Calculations on interstitial hydrogen in amorphous indium gallium tin oxide (In:Ga:Sn = 4:1:1) (EF = EC, 18 sampled sites capable of trapping electrons) with HSE06 (remark: a learned potential made the glass; not checked against measurements) yield a share of sites whose stable charge is +1 of 100 %. With r2SCAN, we obtain for a Ga atom (bonded to 4 O; to 5 O without the defect; 2.29 Å from the defect) at interstitial H (charge -1; as a hydroxyl; nearest metals Ga at 2.3 Å, In at 2.3 Å, In at 2.6 Å, In at 2.9 Å and Ga at 2.9 Å) in amorphous In-Ga-Zn oxide (In:Ga:Zn = 3:2:1) (remark: not checked against measurements; a learned potential made the glass; it may ionize in a larger cell; metals trap two of the electrons, and in HSE06 such forms are almost never as stable as charge +1; without the cell's charged background, about 0.2 eV higher per unit of positive charge; with the core hole its sign may differ) an initial-state Ga 1s binding-energy shift (relative to its element's mean in the defect-free film) of -0.04 eV and an initial-state Ga 1s binding-energy shift (relative to the same atom without the defect) of -0.01 eV. With r2SCAN+rVV10, we obtain for the reaction N-AlMeCl* + N2H4 → N-AlCl(NHNH2)* + CH4 (co-reactant's ligand exchange; following N-H* + AlMe2Cl → N-AlMeCl* + CH4; the grafted Al is bonded to one N and two NH2 of the surface) on β-Si₃N₄(0001) (NH₂: 6.0/nm², NH: 6.0/nm²) (lateral cell size 1.50 nm²) a length of the new Al-N bond in the product of 1.84 Å. With LAK on r2SCAN geometries, we obtain for hexagonal GaN (P63mc) in which Hf substitutes for 1.39% of the Ga (dopant concentration 6.1×10²⁰ cm⁻³) (periodic charge-neutral doping, pristine r2SCAN lattice constants, SOC not included) (remark: the same calculation in HSE06 missed its lab check) a Fermi level above the valence band edge of 3.647 eV, a rise of the absorption edge of 1.068 eV, an optical effective mass of the electrons of 0.377 m_e and a unscreened plasma energy of 1.49 eV. With HSE06, we obtain for a normal Si–Si bond plus one extra Cl atom near the interface of SiO₂ with Si₀.₇₅Ge₀.₂₅(001) pseudomorphically strained to Si (depth in Si₀.₇₅Ge₀.₂₅ = 1.6 Å, relative to interface 1) (remark: one site in one model; the passivant doesn't stay bonded at the defect; the defect moves or rebonds away from this site; its depth differs with its charge; not checked against measurements) a passivation reaction energy (negative if exothermic) exchanging atoms with Cl2 molecules (Fermi level at mid-gap of Si0.75Ge0.25) of -0.18 eV and a passivation reaction energy (negative if exothermic) from HCl, releasing 1/2 H2 (Fermi level at mid-gap of Si0.75Ge0.25) of 0.80 eV. Calculations on Ir(EtCp)(CO)2 adsorbed on Ir(111) precovered with 5.6 NH per nm² (lateral cell area: 1.61 nm²) with rev-vdW-DF2 (remark: the layer rearranges into a higher form than its reference, and a lower one may exist; an adsorbate's ring lies on the surface, and has nearly left its metal; the layer has a lower arrangement that the search missed; the search may have missed a lower arrangement of the layer) yield a net Bader charge on the adsorbate of -0.54 e, a work function change on adsorption of 0.30 eV and a highest harmonic wavenumber of the adsorbate of 3012 cm-1. With PBEsol on HSE06 geometries, we obtain for the Ru_Zr defect in monoclinic zirconium oxide (charge -1, spin 1/2, about C1 symmetry, nucleus: Ru with 6 O at 1.99 to 2.23 Å, part of the defect and with the most spin) (remark: transition-metal guests' couplings missed their lab check; the orbital term is left out, and may be large) an isotropic ¹⁰¹Ru hyperfine coupling a of 43.6 MHz and an axial ¹⁰¹Ru hyperfine coupling b (A∥ = a + 2b) of 30.4 MHz. With HSE06//r2SCAN+rVV10, we obtain for the Mg adatom on single-layer 1T-ZrS₂ (remark: the same calculation in r2SCAN+rVV10 missed its lab check on barriers; the program warned about an electronic state; may depend on the cell and k-mesh) a hopping diffusion barrier in the easiest direction of 0.698 eV. Calculations on Ca and Ti co-doped wurtzite Al₀.₆₇Sc₀.₃₃N (8.33% and 8.33% of cation sites, respectively) (unstressed single-domain crystal, disorder represented by a single Al₂₄Sc₁₆Ti₄Ca₄N₄₈ quasirandom cell) with LDA (remark: not checked against measurements) yield a piezoelectric constant e31 of -0.84 C/m², a piezoelectric constant e15 of -0.18 C/m² and a piezoelectric constant e31,f of a clamped film of -6.32 C/m². With r2SCAN+rVV10, we obtain for tetragonal MoSi₂(110)/graphene-bilayer coincidence interface with Al replacing Si (one solute per 0.71 nm² of interface, 4:13 surface-cell match, rotation angle 13.9°, graphene under 2.1% and 1.8% in-plane strain) (remark: not checked against measurements; an idealized interface, with no sites tried inside the graphene) a segregation energy from a substitutional site in bulk MoSi2 (negative if bound) (most stable site) of -0.28 eV. Calculations on the VN/Al₀.₈₆B₀.₁₄N/VN stack in short circuit ((0001)-oriented wurtzite film, V-terminated (111) electrodes) (film thickness 8 cation layers, ordered zigzag chains of the minor cation, B1-VN constrained to the film's in-plane lattice, one domain) with PBEsol on r2SCAN+rVV10 geometries (remark: the same calculation in r2SCAN+rVV10 missed its lab check; an interface reacted; sensitive to spin; includes any change in the interface's bonding) yield a change in the electron barrier on polarization switching (pointing away from the electrode minus toward it) of -0.21 eV. Calculations on one impact of a neutral 5 eV O atom on SiO₂ (amorphous, 1.4 free OH/nm²) (incident along the normal, aimed at a point 0.1 Å from the highest Si atom, on a line that passes 1.28 Å from O at the top and 1.96 Å from H 0.1 Å above the top, slab at 0 K, at the moment of the greatest force on the projectile) with RPBE on r2SCAN geometries (remark: not checked against measurements; one trajectory, not a mean; a learned potential made the glass) yield a potential energy (relative to the slab at rest and the projectile far away) of 2.80 eV.